We ran r2SCAN with HSE06 band edges on interstitial W in zinc-blende BP [F-43m] (remark: a lower state may be missing; unreliable, as a larger cell changes the relaxation energy greatly) and found that its lattice relaxation energy for electron capture by the +1 charge state is 0.33 eV. We ran optB88-vdW//rev-vdW-DF2 on the reaction Hf(NH)I3* → Hf(NH)I2* + I* on Hf/N-terminated HfN(100) (remark: this method puts whole depositions too far uphill) and found that its reaction energy for separately adsorbed reactants and products is 0.49 eV. When Sc segregated to the Σ3(110) twist grain boundary of bcc Mo (Mo-site substitution at the loosest site, GB area per solute 0.84 nm²) is calculated with DFT-r2SCAN (remark: this method missed its lab check), the segregation energy ΔE_seg from a bulk Mo substitutional site (negative if bound) is 0.12 eV. When an ordered alloy with tellurium at a site fraction x = 1/16 on the ruthenium sublattice of Ru [P63/mmc] (P-6m2 Ru15Te cell, zero net charge, [0001] tensile loading, transverse and shear stresses relaxed) is calculated with DFT-PBEsol, the true tensile stress σ at ε = 12.5% is 35.8 GPa, the true tensile stress σ at ε = 13.8% is 35.0 GPa and the true tensile stress σ at ε = 15% is 33.9 GPa. When polar orthorhombic ZrO2 (space group Pca2₁) ((011)-oriented film under +3% epitaxial (biaxial) strain, coherent switching by the shift-across (SA) path through Pbcm) is calculated with r2SCAN+rVV10, the mean anion shift relative to the cation sublattice is 0.783 Å and the path-averaged effective charge of an anion is -2.05 e. We ran binary-encounter-Bethe (BEB) theory on G0W0 levels//ωB97X-D3(BJ) on gaseous CH2=CF (name: 1-fluorovinyl radical) (remark: not checked against measurements) and found that its total cross section for ionization by electron impact at 12 eV is 0.166 Å², its total cross section for ionization by electron impact at 15 eV is 0.581 Å², its total cross section for ionization by electron impact at 20 eV is 1.50 Å², its total cross section for ionization by electron impact at 30 eV is 3.24 Å², its total cross section for ionization by electron impact at 50 eV is 4.91 Å² and its total cross section for ionization by electron impact at 70 eV is 5.43 Å². When the surface reaction Si2H6* → SiH3SiH2* + H* on silicon-terminated NiSi2(111) precovered with 1.7 PF3/nm² (slab area 1.15 × 10⁻¹⁴ cm² per cell) is calculated with harmonic transition-state theory on rev-vdW-DF2 (remark: this method missed its lab check on clean surfaces' barriers), the log10 of the forward rate coefficient in s⁻¹ at 200 °C is 7.0, the log10 of the forward rate coefficient in s⁻¹ at 300 °C is 7.8, the log10 of the forward rate coefficient in s⁻¹ at 400 °C is 8.4 and the base-10 logarithm of the reaction probability per incident gas molecule at 300 °C, if not blocked by the layer is -3.8. When B on C's site next to Cl on C's site in 4H-SiC [P63mc] (4H polytype, charge -1, spin 1/2, on the hexagonal site of C and the quasi-cubic site of C, about C1 symmetry, nucleus: C with 4 Si at 1.83 to 1.90 Å, 1.83 Å from the atom with the most spin) is calculated with DFT-HSE06, the A_iso(¹³C) is 24.8 MHz, the anisotropic ¹³C HFC A_aniso (A∥ = A_iso + 2A_aniso) is 2.49 MHz, the Voronoi spin population of the atom is 0.034 electrons, the Ns↑ − Ns↓ in the atom's PAW sphere is 0.003 electrons and the atomic p spin population ρp (PAW sphere) is 0.007 electrons. When a Zn atom (bonded to 4 O; 2.82 Å from the defect) at interstitial H (charge -1; as a hydroxyl; nearest metals Zn at 2.3 Å, Zn at 2.3 Å, Zn at 2.5 Å, Zn at 2.6 Å and Zn at 2.8 Å) in amorphous phase of In-Ga-Zn-O with 2:1:3 cation stoichiometry is calculated with DFT-r2SCAN (remark: not checked against measurements; a learned potential made the glass; metals trap two of the electrons, and in HSE06 such forms are almost never as stable as charge +1; includes a lasting rearrangement of the glass; without the cell's charged background, about 0.2 eV higher per unit of positive charge; with the core hole its sign may differ), the initial-state Zn 1s core-level shift (CLS) from the mean Zn binding energy in the defect-free film is -0.31 eV and the Zn 1s binding energy shift without final-state effects, relative to the same atom in the absence of the defect is -0.01 eV. We ran rev-vdW-DF2 with HSE06 band edges on a Li-for-Al substitution in Al2SbAs [P-4m2] (ordered compound, μi set to the pure elements) (remark: not checked against measurements) and found that its formation energy with the Fermi level at midgap is 0.91 eV and its lowest-formation-energy charge state at midgap is -1 e. We ran r2SCAN+rVV10 on a loss peak (mostly the O-H stretch of weakly hydrogen-bonded OH bonded to Si; the lower in wavenumber of 2 such) in the infrared difference spectrum (after less before, reacting groups only, field normal to the surface, 20 cm-1 line width) of the step O-H* + HfBr4 → O-HfBr3* + HBr on α-cristobalite SiO2(101) surface with 4.9 single silanol groups per nm² (computational cell 1.6 nm² in area) (remark: such values missed their lab check in r2SCAN+rVV10; the product may have lower forms) and found that its harmonic vibrational wavenumber ν̃ is 3696 1/cm. When Ir(100) with adsorbed CHCCCHO is calculated with optB88-vdW//rev-vdW-DF2 (remark: the same calculation in rev-vdW-DF2 missed its lab check), the formation energy E_f with respect to gaseous CH4, H2O and H2 is 4.51 eV. We ran r2SCAN+rVV10 on the band of the O-C stretch of CH3 bonded to O (mixed with the rock of CH3 bonded to O; the higher in wavenumber of 2 such; one mode per cell) at the reacting site after the step O-H* + Hf(OMe)4 → O-Hf(OMe)3* + MeOH on (0001)-oriented α-Al2O3 with a hydroxylated surface (15.3 bridging OH sites/nm²) (computational cell 1.4 nm² in area) (remark: the product may have lower forms) and found that its weight of the assigned motion in the band is 61 %. When VAl3 [I4/mmm] (D0₂₂, ideal tension in [001], relaxed transverse and shear stresses) is calculated with DFT-r2SCAN (remark: run without spin, though a magnetic state lies lower at the highest stress), the strain energy at 1% tensile strain is 1.2 meV/atom, the strain energy at 2.5% tensile strain is 7.3 meV/atom, the strain energy at 5% tensile strain is 28.3 meV/atom, the strain energy at 7.5% tensile strain is 61.2 meV/atom, the strain energy at 10% tensile strain is 104.3 meV/atom and the strain energy at 12.5% tensile strain is 155.9 meV/atom. We ran harmonic transition-state theory on r2SCAN+rVV10//rev-vdW-DF2 on the reaction SiH3CH3* → CH3* + SiH3* on Co/Si-terminated CoSi(100) precovered with 20.5 Co per nm² (1.17 nm² cell) (remark: the same calculation in rev-vdW-DF2 missed its lab check on clean surfaces' barriers; the energy of spin polarization is rev-vdW-DF2's; the path may rise further; only an estimate, as no saddle converged; the slab's lower magnetic state isn't used; further bonds break past the saddle) and found that its log10 γ at 300 °C, γ = reaction probability per gas-surface collision is 0.0. When the aqueous cleavage of the Si-O bond of Si(OH)2F-OH by F⁻ with NH4⁺ (with 3 extra water molecules treated explicitly, 1 mol L⁻¹ preassembled etchant, via an associative pathway) is calculated with ωB97M-V/SMD//B3LYP-D4 (remark: this method missed its lab check; a structure keeps a stray imaginary mode), the Gibbs free energy of the second intermediate (adduct) relative to the separated reactants at 25 °C is 40.4 kJ/mol. We ran DFT-r2SCAN on O diffusion along the coincidence interface of Cu(111) with N-terminated WC-type TaN(0001) (matched at 4:3 surface cells, rotated by 30°, TaN strained by -0.6% and -0.6%) (remark: this method missed its lab check; an idealized interface) and found that its activation energy for diffusion along [-101] (including any defect formation energy) is 0.77 eV, its activation energy for diffusion along [1-21] (including any defect formation energy) is 0.77 eV, its activation energy difference relative to bulk diffusion, along the easiest direction is 0.18 eV and its ΔQ + E_seg for the direction of lowest activation energy, with ΔQ = Qgb − Q_bulk is -0.03 eV. We ran detailed balance with unit sticking on rev-vdW-DF2 on NiCl2(ads) on the mixed Ni–Si termination of NiSi(010) (unit cell edges b < a < c) (remark: this method missed its lab check on binding energies; some starts fell apart, so it may be short-lived) and found that its log10 k_des (s⁻¹) at 200 °C is -23.1, its log10 k_des (s⁻¹) at 300 °C is -16.1 and its log10 k_des (s⁻¹) at 400 °C is -11.3. When ZnTe (F-43m) with 6.25% of the Te atoms replaced by N (1.1×10²¹ cm⁻³) (periodic impurity array (q = 0), undoped r2SCAN+rVV10 latt. params., w/o SOC) is calculated with LAK on r2SCAN geometries (remark: the same calculation in HSE06 missed its lab check), the theoretical band gap change of the undoped host at the same hole concentration in a jellium background is 0.005 eV, the optical band gap widening (undoped host, same hole concentration, jellium background) is 0.458 eV, the optical mass of the pristine host at the same hole density with compensating jellium is 0.552 m_0 and the unscreened plasma energy of the undoped host at the same hole concentration with a jellium background is 1.67 eV. We ran HSE06 ΔSCF on r2SCAN geometries on F on O's site next to La on Hf's site in HfSiO4 [I41/amd] (charge 0, atom: F with 1 Si at 1.65 Å, 1 La at 2.40 Å and 1 Hf at 2.43 Å, part of the defect) (remark: such values missed their lab check, which had only other elements) and found that its F 1s XPS chemical shift vs. F on the O site (q = +1) is -0.36 eV. We ran DFT-r2SCAN on decohesion at a (111) layer of antimony atoms substituting for rhodium in Rh [Fm-3m] (4.0 Sb atoms/nm² (1 per 4 primitive surface cells), charge-neutral supercell, cleaved between atomic layers 2.19 Å apart) (remark: not checked against measurements) and found that its relaxed W_sep (total for the two surfaces) is 3.56 J m-2. We ran ωB97X-D3(BJ) on the gas-phase ligand exchange Rh(CH2CHCH2)(CO)2 + SiCl(CH3)3 → RhCl(CO)2 + Si(CH2CHCH2)(CH3)3 and found that its reaction entropy change ΔS at 298 K and a pressure of 1 bar is 32.9 J/(mol K) and its change in zero-point energy on reaction is -2.0 kJ/mol. When a surface O atom (bonded to 3 La, and to Hf of the adsorbate; 0.3 Å below the adsorbate-free surface's top heavy atom) beside the adsorbed product of the step O-H* + O-Hf(C5H5)(NMe2)2* → (O)2Hf(C5H5)(NMe2)* + HNMe2 (earlier: HfCp(NMe2)3 binds at O-H and loses NMe2 as HNMe2) on La2O3(0001) (hexagonal, hydroxylated, 10.0 OH/nm²) (θ = 0.83 nm⁻²) is calculated with HSE06 ΔSCF on r2SCAN+rVV10 geometries (remark: its lab check passed, but had no case like this; one of several forms of this termination; the surface is metastable, as it has a lower form; the substrate's O line converged slowly; the product may have lower forms; a little less sure, as it converged slowly), the O 1s binding energy shift relative to the substrate peak is 1.01 eV. When GaN(0001) (0.75 ML NH2 and 0.25 ML NH3 filling the Ga top sites) + 3.8 HCl adsorbed per nm² (periodic surface cell, 1.05 nm² in area) is calculated with r2SCAN+rVV10 (remark: a rebuilt layer, which a real surface needn't reach; the polar slab has an unscreened field), the mean Bader charge before modification of surface Ga bonded to 1 Cl of the added atoms is 1.68 e, the average Bader charge on surface Ga atoms with 1 added Cl, after surface modification is 1.67 e, the mean Ga–N back-bond length before modification, for back bonds that stay intact, surface Ga bonded to 1 of the added Cl is 1.925 Å and the post-modification average Ga–N back-bond distance (unbroken bonds) at surface Ga sites with 1 added Cl is 1.923 Å. When a Mg–vacancy defect pair (Mg_B–V_N) in BN [F-43m] (charge -1, spin 1/2, about Cs symmetry, nucleus: N with 4 B at 1.55 to 1.57 Å, 3.85 Å from the atom with the most spin, mean of 2 alike) is calculated with r2SCAN on HSE06 geometries, the CQ(¹⁴N) is -0.12 MHz and the Voronoi spin population of the atom is 0.006 electrons. We ran binary-encounter-Bethe (BEB) theory on G0W0 levels//ωB97X-D3(BJ) on gaseous NH2Br (name: bromoamine) (remark: not checked against measurements) and found that its total cross section for ionization by electron impact at 100 eV is 6.70 Å², its total cross section for ionization by electron impact at 200 eV is 5.19 Å², its total cross section for ionization by electron impact at 500 eV is 2.98 Å² and its total cross section for ionization by electron impact at 1000 eV is 1.79 Å². We ran DFT-r2SCAN on a Zn atom (bonded to 4 O; 3.67 Å from the defect) at an O vacancy (charge +2; the missing O was bonded to 1 Ga and 3 Zn; nearest metals Zn at 2.1 Å, Ga at 2.3 Å, Zn at 2.5 Å, Zn at 2.7 Å and Zn at 2.9 Å) in a-GaZnO (Ga:Zn = 1:2) (remark: such values missed their lab check; a learned potential made the glass; includes a lasting rearrangement of the glass) and found that its electric quadrupole interaction constant C_Q(⁶⁷Zn) is 47.6 MHz and its electric-field-gradient (EFG) asymmetry η is 0.38. We ran G0W0@ωB97X-D3(BJ)//ωB97X-D3(BJ) on gaseous MoCl5 (name: molybdenum pentachloride) (remark: not checked against measurements) and found that its binding energy of occupied level 1 counted down from the HOMO, degenerate levels counted once is 9.6 eV, its binding energy of occupied level 2 counted down from the HOMO, degenerate levels counted once is 10.9 eV, its binding energy of occupied level 3 counted down from the HOMO, degenerate levels counted once is 11.3 eV, its binding energy of occupied level 4 counted down from the HOMO, degenerate levels counted once is 11.5 eV, its binding energy of occupied level 5 counted down from the HOMO, degenerate levels counted once is 11.7 eV and its binding energy of occupied level 6 counted down from the HOMO, degenerate levels counted once is 12.3 eV. When the ligand transfer F* + CCl4 → Cl* + CFCl3, which hands Cl to a top Hf atom (originally bonded to 6 F) on HfF4 surface with (100) orientation (periodic surface cell, 1.52 nm² in area) is calculated with rev-vdW-DF2//r2SCAN+rVV10 (remark: r2SCAN+rVV10 missed its lab check on barriers), the intrinsic activation energy (relative to the adsorbed reactant) is 0.44 eV, the energy of the transition state relative to the isolated reactants is 0.14 eV and the reverse barrier from an intermediate is 0.21 eV. When Nb migration by the vacancy mechanism in V2AlC [P63/mmc] (on Al's site, paired with a vacancy of Al) is calculated with RPBE on r2SCAN geometries (remark: not checked against measurements), the binding energy of the solute–vacancy pair (positive values mean binding) is -0.01 eV. When a C vacancy with added 3 H near the interface of nitrided SiO2 on the polar faces of 4H-SiC (depth 3.8 Å into 4H-SiC measured from interface 1, the (0001) Si face of 4H-SiC facing nitrided SiO2) is calculated with HISS (remark: one site in one model; a metastable level in HSE06; the same calculation in HSE06 missed its lab check), the position of the +3/+2 charge transition level relative to the valence-band maximum of 4H-SiC is 1.43 eV. We ran LC-ωPBE-D3(BJ)/SMD//B3LYP-D4 with no outer waters and a literature proton hydration energy on the dissociation of aqueous [Sn(C6H6O7)(OH)2(H2O)2] into [Sn(C6H5O7)(OH)2(H2O)]⁻, H⁺ and H2O (ligand, in any protonation state: citrate) (remark: the same calculation in ωB97M-V/SMD missed its lab check; the method's mean absolute error on like measurements is 4.1 log units) and found that its acid dissociation exponent at 25 °C is -2.8.